Calculated properties

Q: What does PBEsol on r2SCAN geometries give for Ni<sub>i</sub> in NbB<sub>2</sub> (space group No. 191) (remark: not checked against measurements; it pushes an atom of B off its site)?
A: The solution energy of Ni relative to bulk Ni is 4.69 eV.

Task: estimate the r2SCAN result for the C<sub>Al</sub>–V<sub>O</sub> complex in corundum (Al<sub>2</sub>O<sub>3</sub>) (net spin 2 μB at charge -1 and 1 μB at charge -2) (remark: the same atoms are lower as another defect; it has rearranged away from the named sites; such values missed their lab check).
Answer: Franck–Condon shift d<sub>FC</sub> in charge state -1, from the geometry of charge state -2 1.72 eV, S (q = -1, from the q = -2 geometry) 22, effective vibrational energy ħΩ of the charge -1 state along the -1/-2 configuration coordinate 72 meV, Franck–Condon shift d<sub>FC</sub> in charge state -2, from the geometry of charge state -1 1.80 eV, S (q = -2, from the q = -1 geometry) 24 and effective vibrational energy ħΩ of the charge -2 state along the -1/-2 configuration coordinate 69 meV

Task: estimate the rev-vdW-DF2 result for the band of the Ru-C stretch of CH bonded to two C and Ru (mixed with the skeletal bend at CH bonded to two C and Ru; one mode per cell) at the reacting site after the step C5H5* → C5H4* + H* (earlier: Cp is adsorbed alone) on bare Ru(0001) surface (1.0 nm² cell) (remark: not checked against measurements; the product may have lower forms).
Answer: out-of-plane IR intensity per cell 0.0 km/mol

Task: estimate the r2SCAN+rVV10 result for a free-standing (0001) film of 6 cation layers cut from wurtzite (P63mc) ZnO (bare) (remark: not checked against measurements; the relaxation didn't fully converge; it may have no barrier to the lower form; only metastable).
Answer: layer-averaged cation Bader charge (cation layer 1, numbered from the positive face of the polarisation) 1.16 e, layer-averaged cation Bader charge (cation layer 2, numbered from the positive face of the polarisation) 1.25 e, layer-averaged cation Bader charge (cation layer 3, numbered from the positive face of the polarisation) 1.27 e, layer-averaged cation Bader charge (cation layer 4, numbered from the positive face of the polarisation) 1.27 e, layer-averaged cation Bader charge (cation layer 5, numbered from the positive face of the polarisation) 1.28 e and layer-averaged cation Bader charge (cation layer 6, numbered from the positive face of the polarisation) 1.33 e

Q: What does RPBE give for the •Ga≡N3 defect near the interface of SiO<sub>2</sub> on polar-face GaN (0.7 Å into the GaN from interface 1, the Ga face, (0001), of GaN against SiO2, total charge 0, reaction: among the atoms of Ga-H + H2O, a step that breaks Ga-H and O-H and forms Ga-O, Ga-H and H-H) (remark: one path at one site in one model; not checked against measurements)?
A: The ΔE<sub>rxn</sub> is 0.91 eV.

Task: estimate the rev-vdW-DF2 result for HfCpNCl adsorbed on Hf/N-terminated HfN(100).
Answer: intra-adsorbate Hf–Cl bond length 2.51 Å and intra-adsorbate Hf–N bond length 1.90 Å

Q: What does RPBE give for ZnS (space group No. 216) (in tension along [111], other stresses relaxed) (remark: the same calculation in r2SCAN missed its lab check)?
A: The ideal tensile strength (ITS, first local maximum in true stress) is 8.62 GPa.

Task: estimate the HSE06 on r2SCAN+rVV10 geometries result for a 4-cation-layer (10-10) free-standing slab of La<sub>2</sub>O<sub>3</sub> in the hexagonal P-3m1 phase (indexed on a 3.9 × 3.9 × 6.1 Å cell, 2×1 cell, with 2 H2O taken up on each face per 48 Å² cell) (remark: not checked against measurements; sensitive to the arrangement of H; the k-mesh can miss a band edge).
Answer: bulk-based electron affinity of the surface with the higher vacuum level 0.84 eV and E<sub>vac</sub> − E<sub>CBM</sub>(bulk) at the face with the lower vacuum level 0.63 eV

Q: What does HSE06 on r2SCAN geometries give for an O atom (bonded to 2 In and 2 Zn; 3.37 Å from the defect) at an O vacancy holding two H (charge 0; as one H on metal and a hydroxyl; the missing O was bonded to 2 In and 1 Ga; nearest metals Ga at 1.9 Å, In at 2.3 Å, In at 2.5 Å, Zn at 3.2 Å and Zn at 3.8 Å) in amorphous phase of In-Ga-Zn-O with 5:1:6 cation stoichiometry (remark: such values missed their lab check; a learned potential made the glass; it may ionize in a larger cell)?
A: The ¹⁷O C_Q is 4.74 MHz.

Q: What does HSE06 on r2SCAN geometries give for an In atom (bonded to 5 O; 3.98 Å from the defect) at an O vacancy holding one H (charge +1; as H on metal; the missing O was bonded to 1 In and 3 Zn; nearest metals Zn at 1.9 Å, Zn at 1.9 Å, In at 2.4 Å, Zn at 2.8 Å and In at 3.0 Å) in amorphous In-Zn-O with In:Zn = 1:2 (remark: such values missed their lab check, which had only other elements; a learned potential made the glass; includes a lasting rearrangement of the glass)?
A: The ¹¹⁵In quadrupolar coupling constant C_Q is 238 MHz.

Task: estimate the optB86b-vdW result for monolayer ZrS2 on a polar monolayer of CuGaP2Se6 (√3×√3 on 1×1 cells, rotated by 30°, the polar layer strained to fit, as the polar layer's dipole switches from away from ZrS2 to toward it) (remark: not checked against measurements).
Answer: shift of the electrostatic potential in the vacuum above relative to that in the vacuum below 0.561 V, VBO change (ZrS<sub>2</sub> edge minus polar-layer edge) -0.235 eV, change in the conduction band discontinuity ΔE<sub>c</sub> (ZrS<sub>2</sub> minus polar layer) -0.289 eV and shift in mean atomic-site electrostatic potential of ZrS<sub>2</sub> with respect to that of the polar layer 0.255 V

Task: estimate the r2SCAN molecular dynamics result for the recoil ejection of SiF3 from the surface of H/Si(111) (initially one H atop each surface Si) with 5.2 × 10¹⁴ cm⁻² of added HF (kick along the outward normal to the group SiF3 as a whole, which has 1 Si-Si bond to the surface and whose Si lies 1.13 Å below the highest atom, 1.15 nm² cell at 0 K, one trajectory after a recoil of 6.271 eV, the departing fragment being the kicked atoms with any ligands that hung on them, less any that have broken away).
Answer: spin moment integrated in the departing fragment's atomic spheres at 146.8 fs 0.00 μB and spin moment integrated in the departing fragment's atomic spheres at 191.8 fs 0.02 μB

Q: What does LAK on r2SCAN geometries give for a Ga atom (neighbours O at 1.90, 2.01, 2.01, 2.05 and 2.18 Å; H at 1.73 Å; nearest metal Ga at 2.96 Å; 1.73 Å from the defect) at an O vacancy with one H 3.4 Å away (charge 0; as H on metal; the missing O was bonded to 3 Ga; the metals nearest to the vacant site are Ga at 2.2 Å, Ga at 2.4 Å, Ga at 2.6 Å, Ga at 3.1 Å and Ga at 3.3 Å) in amorphous Ga2O3 (remark: not checked against measurements; a learned potential made the glass; the isotropic part lacks core polarization; this form is never the stable one in HSE06)?
A: The Ga-69 isotropic HFCC is 38.0 MHz, the smallest-magnitude ⁶⁹Ga A-tensor principal value is 35.5 MHz, the intermediate-magnitude principal component of the gallium-69 hyperfine interaction is 35.7 MHz and the largest-magnitude ⁶⁹Ga A-tensor principal component is 42.9 MHz.

Q: What does ωB97M-V//ωB97X-D3(BJ) give for the gas-phase addition MoO2(acac)2 + BCl3 → MoO(BCl2O)(acac)2Cl (acac: acetylacetonate)?
A: The κ<sub>Eck</sub> at 100 °C for the highest-lying TS is 1, the κ<sub>Eck</sub> at 200 °C for the highest-lying TS is 1, the κ<sub>Eck</sub> at 300 °C for the highest-lying TS is 1 and the κ<sub>Eck</sub> at 400 °C for the highest-lying TS is 1.

Q: What does HSE06 on r2SCAN geometries give for an In atom (bonded to 6 O; 3.89 Å from the defect) at interstitial H (charge -1; as H on metal; nearest metals In at 1.9 Å, In at 2.0 Å, Zn at 2.5 Å, In at 3.0 Å and In at 3.6 Å) in amorphous phase of In-Ga-Zn-O with 10:1:1 cation stoichiometry (remark: such values missed their lab check, which had only other elements; a learned potential made the glass; usually not the lowest form at this charge; the sign means little, as η is near 1)?
A: The ¹¹⁵In quadrupolar coupling constant C_Q is -180 MHz.

Q: What does PBEsol give for S substituting for Mo at the coincidence interface of tetragonal MoSi<sub>2</sub>(110) with O-terminated α-quartz SiO<sub>2</sub>(0001) (one solute atom per 1.59 nm², matched at 9:7 surface cells, rotated by 19°, SiO2 strained by 4.4% and 4%) (remark: not checked against measurements; an idealized interface, with no sites tried inside the SiO2; the partner has distorted)?
A: The E<sub>seg</sub>,min (from a substitutional site in bulk MoSi<sub>2</sub>, negative if bound) is -6.13 eV.